B2 WMo in Pm-3m, neutral Mo vacancy, 32-atom cell
functional: r²SCAN
average DOS within approximately ±0.4 eV of the Fermi level: 0.472 states/eV per atom

Zr2Co3Si5 in C2/c
functional: rMS-RPBEl
average DOS within approximately ±0.4 eV of the Fermi level: 0.310 states/eV per atom
spin polarisation near the Fermi level: 1.58 %
highest spin moment of any atom: 0.409 μ_B

La2Zn3GaGe4 in P-4m2
functional: r2SCAN+SOC
average DOS within approximately ±0.4 eV of the Fermi level: 0.310 states/eV per atom

La₂MnPt₃As₄ in P4̄m2, tetragonal
functional: PBEsol
remark: not the ground state
average DOS within approximately ±0.4 eV of the Fermi level: 0.507 states/eV per atom
spin polarisation near the Fermi level: -32.91 %
highest spin moment of any atom: 3.371 μ_B

Ca₂Zn₇Al in P4̄m2, tetragonal, neutral Zn vacancy (V_Zn) (site 3 of 5), supercell size: 30 atoms
functional: r²SCAN
average DOS within approximately ±0.4 eV of the Fermi level: 0.465 states/eV per atom

La3InGa in Fmmm
functional: r²SCAN
average DOS within approximately ±0.4 eV of the Fermi level: 0.809 states/eV per atom

Hf6TiN7 in R-3m, O substituting for N (site 2 of 4), 4.76% O
functional: PBEsol
average DOS within approximately ±0.4 eV of the Fermi level: 0.323 states/eV per atom

Ti₂NbMn₃ in P4/mmm, tetragonal
functional: PBEsol
average DOS within approximately ±0.4 eV of the Fermi level: 0.965 states/eV per atom

TaSnSe₂ in P6₃/mmc, hexagonal
functional: PBEsol
remark: doubtful
average DOS within approximately ±0.4 eV of the Fermi level: 0.383 states/eV per atom

HfTa₃C₂ in P3̄m1, trigonal, Y on the Hf site (Y_Hf), 1 of 6 replaced
functional: r2SCAN-L
average DOS within approximately ±0.4 eV of the Fermi level: 0.526 states/eV per atom

MnFe₃PdNi₅ in Pmm2, orthorhombic
functional: PBEsol
average DOS within approximately ±0.4 eV of the Fermi level: 1.089 states/eV per atom
spin polarisation near the Fermi level: -13.65 %
Hill-averaged shear modulus G_H: 75.95 GPa
Young's modulus (Voigt–Reuss–Hill average): 188.0 GPa
highest Gamma-point phonon wavenumber of the calculated cell: 295.6 cm-1
highest spin moment of any atom: 2.755 μ_B

TlCr₃Se₅ in P1̄, triclinic
functional: LDA
average DOS within approximately ±0.4 eV of the Fermi level: 0.277 states/eV per atom
spin polarisation near the Fermi level: 77.77 %
highest spin moment of any atom: 3.249 μ_B

AuCu₅Sn₃Bi₃ in P3m1, trigonal, neutral Au-on-Cu antisite (Au_Cu) (site 1 of 5), supercell size: 36 atoms
functional: vdW-DF-C09
average DOS within approximately ±0.4 eV of the Fermi level: 0.388 states/eV per atom

Co₅Ni₂Ge₄ in P3m1, trigonal, neutral Ni vacancy (V_Ni) (14-fold site), supercell size: 33 atoms
functional: r²SCAN
average DOS within approximately ±0.4 eV of the Fermi level: 0.599 states/eV per atom
spin polarisation near the Fermi level: -31.29 %
net magnetic moment of the simulation cell (spin only): 19.22 μ_B
highest spin moment of any atom: 2.040 μ_B

Ta3RhPt2 in P4/mmm
functional: optB86b-vdW
average DOS within approximately ±0.4 eV of the Fermi level: 0.660 states/eV per atom

Pd₂₀Te₇ in R3̄, rhombohedral, Fe on the Pd site (Fe_Pd) (site 1 of 4), 1 of 20 replaced
functional: r²SCAN
average DOS within approximately ±0.4 eV of the Fermi level: 0.442 states/eV per atom
spin polarisation near the Fermi level: -7.33 %
net magnetic moment of the simulation cell (spin only): 3.41 μ_B
highest spin moment of any atom: 3.213 μ_B

MgNi₂AsO₆ in R3, rhombohedral, neutral Ni vacancy (V_Ni) (site 2 of 2), supercell size: 40 atoms
functional: BLYP+SOC
average DOS within approximately ±0.4 eV of the Fermi level: 0.198 states/eV per atom
net magnetic moment of the simulation cell (spin only): 7.955 μ_B
highest spin moment of any atom: 1.364 μ_B
maximum magnitude of the site-projected orbital moment: 0.094 μ_B

Zr₄Ru in I4/m, tetragonal, neutral Ru vacancy (V_Ru), supercell size: 25 atoms
functional: r²SCAN
average DOS within approximately ±0.4 eV of the Fermi level: 1.035 states/eV per atom

rutile RuO₂, neutral Ru vacancy (V_Ru), supercell size: 24 atoms
functional: rev-vdW-DF2
average DOS within approximately ±0.4 eV of the Fermi level: 0.541 states/eV per atom

RuB in Immm, orthorhombic
functional: r²SCAN
average DOS within approximately ±0.4 eV of the Fermi level: 0.310 states/eV per atom

RuNiSi in P3m1, trigonal, Pt on the Ru site (Pt_Ru) (next to 5 Ni, 3 Ru and 6 Si), 8.33% Pt substitution
functional: HSE06
average DOS within approximately ±0.4 eV of the Fermi level: 0.384 states/eV per atom

Hf₂Ge in I4/mcm, tetragonal, Fe on the Ge site (Fe_Ge), 1 of 8 replaced
functional: r2SCAN+rVV10
average DOS within approximately ±0.4 eV of the Fermi level: 0.703 states/eV per atom

ordered CaRu₂BSn₀.₅Si₁.₅ in I4mm, tetragonal
functional: r²SCAN
average DOS within approximately ±0.4 eV of the Fermi level: 0.302 states/eV per atom
alloy formation enthalpy from the P4/mmm parent compounds CaRu₂BSi₂ and CaRu₂BSn₂: 11.37 meV atom⁻¹

Pt9Pd2Zn in P4/mmm
functional: HSE06
average DOS within approximately ±0.4 eV of the Fermi level: 0.881 states/eV per atom

ordered Ta₀.₅Nb₀.₅Co₄Al in P3m1, trigonal, neutral Al vacancy (V_Al) (next to 3 Al, 12 Co and 1 Ta), supercell size: 36 atoms
functional: r²SCAN
average DOS within approximately ±0.4 eV of the Fermi level: 0.952 states/eV per atom
spin polarisation near the Fermi level: -36.04 %
net magnetic moment of the simulation cell (spin only): 38.02 μ_B
highest spin moment of any atom: 1.845 μ_B

Mg₄Sn₃ in Immm, orthorhombic, neutral Sn-on-Mg antisite (Sn_Mg) (next to 7 Mg and 5 Sn), supercell size: 35 atoms
functional: r²SCAN
average DOS within approximately ±0.4 eV of the Fermi level: 0.389 states/eV per atom

Ti₃Nb₂Al₂C₃ in R3m, rhombohedral, Zr on the Nb site (Zr_Nb) (site 2 of 2), 25% Zr substitution
functional: LDA
average DOS within approximately ±0.4 eV of the Fermi level: 0.373 states/eV per atom

TiNbMo₁₄ in Cmmm, orthorhombic
functional: r2SCAN+SOC
average DOS within approximately ±0.4 eV of the Fermi level: 0.525 states/eV per atom

Hf₄TaSe₁₀ in P3̄m1, trigonal, Bi on the Hf site (Bi_Hf) (site 1 of 2), 6.25% Bi substitution
functional: HSE06+D3(BJ)
average DOS within approximately ±0.4 eV of the Fermi level: 0.147 states/eV per atom

Ti2Pt2Se7Te in Pm
functional: HSE06
average DOS within approximately ±0.4 eV of the Fermi level: 0.194 states/eV per atom

LaPd₂SbP in Cmme, orthorhombic, Ag on the Pd site (Ag_Pd) (5-fold site), 1 of 12 replaced
functional: PBEsol
average DOS within approximately ±0.4 eV of the Fermi level: 0.394 states/eV per atom

Pt2ZnGa2 in P-3m1
functional: MS-B86bl
average DOS within approximately ±0.4 eV of the Fermi level: 0.305 states/eV per atom